Compound; Symmetry; Case; Method; Remark; Result
NaAu3Co4O8; Imm2; -; DFT (PBEsol); doubtful: the gap is so narrow that the bands may be crossed or inverted; calculated bandgap energy 0.14 eV
WMoSe2Te2; Cm; two-dimensional (2D) nanosheet, 1 ML; HSE06+D3; -; cleaving energy 0.33 J/m2
Y2RuNi3Ga4; P-4m2; neutral Ru on the Y site, 30-atom supercell, referenced to the pure elements; DFT (PBEsol); -; defect formation enthalpy ΔH_f 3.92 eV
dimagnesium silicide; P-62m; neutral Si vacancy defect (site 1 of 2), 54-atom simulation cell, Mg-rich chemical potentials; hybrid DFT (HSE06); doubtful: it includes the strain energy of another functional's geometry; defect formation enthalpy ΔH_f 1.16 eV
TaNbSi2P2; P4mm; C substituting for P (next to 4 Nb, 4 P and 1 Ta), 1 in 16; r²SCAN+SOC; -; substitution energy 3.19 eV
lithium zirconium oxide; Cmmm; (010) face, d_slab = 4.7 Å; vdW-DF-cx; doubtful: it includes the strain energy of another functional's geometry; surface energy γ 0.81 J/m2
BSe; Fmm2; sheet, 4 layers; DFT-LDA; -; electron affinity 3.46 eV
VW8; I4/mmm; (110) face, d_slab = 13.3 Å; hybrid DFT (HSE06); -; work function φ 4.89 eV
In4Al3Sb7; Imm2; Hg replacing In (site 2 of 2), 1 of 8 replaced; r²SCAN+rVV10+SOC; doubtful: it includes the strain energy of another functional's geometry; substitution energy 0.88 eV
Mn2Fe3; C2/m; -; DFT (PBEsol); -; magnetic moment 0.38 Bohr magnetons per atom
CsBrClF; P63mc; -; DFT (r2SCAN); -; conduction-band effective mass 1.15 m_e
InAl3P2As2; Cm; -; DFT (PBEsol); -; atomic volume 22.8 Å3/atom
1T-Li2NiO2; -; (0001) face, d_slab = 9.9 Å; DFT (r2SCAN); -; magnetic moment 0.40 Bohr magnetons per atom
AgSnBi; R-3m; (11-20) surface, 9.0 Å film; DFT (r2SCAN); -; work function φ 4.47 eV
In7P2Sb5; P1; neutral In vacancy defect (site 2 of 7), 28-atom supercell, referenced to the pure elements; DFT-LDA; doubtful: it includes the strain energy of another functional's geometry; defect formation enthalpy ΔH_f 2.88 eV
YIn5O9; Cm; -; DFT-LDA; doubtful: it includes the strain energy of another functional's geometry; mixing energy relative to Y2O3 and In2O3 in the C2/m structure 0.041 meV per atom